Computed values

According to r2SCAN-L, face-centered cubic Zn has a near-Fermi-level density of states (DOS, window half-width ≈ 0.4 eV) of 0.316 states/eV per atom.
At the AM05 level, ZnSc3C in Pm-3m shows a near-Fermi-level density of states (DOS, window half-width ≈ 0.4 eV) of 0.987 states/eV per atom.
According to WC, ZrYSb in I4/mmm has a near-Fermi-level density of states (DOS, window half-width ≈ 0.4 eV) of 0.888 states/eV per atom.
At the DFT (PBEsol) level, Ni6Lu2YCa3 in Cmmm shows a near-Fermi-level density of states (DOS, window half-width ≈ 0.4 eV) of 0.583 states/eV per atom.
According to hybrid DFT (HSE06), ScTe2 in C2/m has a near-Fermi-level density of states (DOS, window half-width ≈ 0.4 eV) of 0.267 states/eV per atom.
At the DFT (PBEsol) level, NiIrGe4 in P4/mmm shows a near-Fermi-level density of states (DOS, window half-width ≈ 0.4 eV) of 0.321 states/eV per atom and an ω_max(Γ) of the simulation cell of 240.2 1/cm.
At the DFT (PBEsol) level, Ni2LiAsP in Cmcm shows a near-Fermi-level density of states (DOS, window half-width ≈ 0.4 eV) of 0.530 states/eV per atom, a shear modulus (VRH average) of 30.56 GPa, a Hill-averaged Young's modulus of 83.90 GPa, an ω_max(Γ) of the simulation cell of 396.7 1/cm, a formation energy referenced to the I4/mmm phases of LiNi2P2 and LiNi2As2 of 8.027 meV per atom and a VRH Poisson's ratio of 0.372.
At the DFT (r2SCAN) level, Ca2RuGa3 in R-3m shows a near-Fermi-level density of states (DOS, window half-width ≈ 0.4 eV) of 0.554 states/eV per atom.
According to hybrid DFT (HSE06), PtSi2 in Fm-3m has a near-Fermi-level density of states (DOS, window half-width ≈ 0.4 eV) of 0.217 states/eV per atom.
At the DFT (PBEsol) level, Zn6Au2CuNb3 in Cmmm (-1.2% [010] uniaxial strain) shows a near-Fermi-level density of states (DOS, window half-width ≈ 0.4 eV) of 0.406 states/eV per atom, a strain energy Es of 0.535 meV per atom and a uniaxial stress σ (positive in tension) of -0.968 GPa.
According to MS2, Sn4Ge7Si in P3m1 ((0001) biaxial strain, ε = -2%) has a near-Fermi-level density of states (DOS, window half-width ≈ 0.4 eV) of 0.173 states/eV per atom.
At the DFT (PBEsol) level, SnZnBa in Cmcm shows a near-Fermi-level density of states (DOS, window half-width ≈ 0.4 eV) of 0.403 states/eV per atom.
According to DFT (r2SCAN), Nb6RhAu in Pm-3 has a near-Fermi-level density of states (DOS, window half-width ≈ 0.4 eV) of 0.966 states/eV per atom, a shear modulus (VRH average) of 85.80 GPa, a Hill-averaged Young's modulus of 225.8 GPa, an ω_max(Γ) of the simulation cell of 278.9 1/cm, a formation energy referenced to the Pm-3n phases of Nb3Rh and Nb3Au of -0.267 meV per atom and a VRH Poisson's ratio of 0.316.
At the hybrid DFT (HSE06) level, ScTiAg4 in P4/mmm shows a near-Fermi-level density of states (DOS, window half-width ≈ 0.4 eV) of 0.299 states/eV per atom, a degree of spin polarisation around EF of 4.68 % and a maximum site-projected spin moment of 0.919 μB.
At the WC level, PtNi2B3 in C2/m shows a near-Fermi-level density of states (DOS, window half-width ≈ 0.4 eV) of 0.272 states/eV per atom.
According to r2SCAN+D3(BJ)-ATM, CuS in P6_3mc ((0001) biaxial strain, ε = -1.2%) has a near-Fermi-level density of states (DOS, window half-width ≈ 0.4 eV) of 0.739 states/eV per atom, a strain energy Es of 2.033 meV per atom and a mean in-plane stress σ∥ (positive = tensile) of -1.494 GPa.
According to TASK, Mg2IrAl3 in P63/mmc has a near-Fermi-level density of states (DOS, window half-width ≈ 0.4 eV) of 0.355 states/eV per atom.
According to DFT (LDA), RuCaO3 in Cmcm (remark: doubtful: a missing or small moment may come from starting with too little spin, or none) has a near-Fermi-level density of states (DOS, window half-width ≈ 0.4 eV) of 0.717 states/eV per atom.
At the DFT (LDA) level, Zn4In3MgCa2 in C222 shows a near-Fermi-level density of states (DOS, window half-width ≈ 0.4 eV) of 0.401 states/eV per atom.
At the HISS level, Mg2CdSc6In3 in C2/m (+2.4% biaxial strain in the (100) plane) shows a near-Fermi-level density of states (DOS, window half-width ≈ 0.4 eV) of 0.529 states/eV per atom, a strain energy Es of 9.603 meV per atom and a mean in-plane stress σ∥ (positive = tensile) of 2.817 GPa.
According to hybrid DFT (HSE06), VWSi4 in P4/nmm has a near-Fermi-level density of states (DOS, window half-width ≈ 0.4 eV) of 0.233 states/eV per atom.
According to DFT (r2SCAN), Cu6ZnMg2Ba3 in C2/m has a near-Fermi-level density of states (DOS, window half-width ≈ 0.4 eV) of 0.495 states/eV per atom and a formation energy referenced to the R-3m phases of BaMgCu2 and BaZnCu2 of 3.400 meV per atom.
According to r2SCAN+rVV10+SOC, Hg3Sb2AsP3 in P31m has a near-Fermi-level density of states (DOS, window half-width ≈ 0.4 eV) of 0.170 states/eV per atom.
According to SCAN, Cu2Ti in P6/mmm has a near-Fermi-level density of states (DOS, window half-width ≈ 0.4 eV) of 0.654 states/eV per atom.